Computed values

At the r2SCAN level, P trapped at a vacancy of Al in NbAl3 in I4/mmm (the lowest of the inequivalent Al sites, P next to 8 Al and 4 Nb, including the vacancy's formation, P taken from P2 gas, removed Al referred to the pure element) (remark: not checked against measurements) shows a solution energy without ZPE correction of -0.21 eV and a solution energy E_sol including zero-point energy of -0.19 eV.